DFT results

Within r2SCAN meta-GGA, trigonal HfMoN2 (space group P-3m1, #164) (remark: doubtful: it includes the strain energy of another functional's geometry) is found to have a formation energy of -1.0 eV per atom.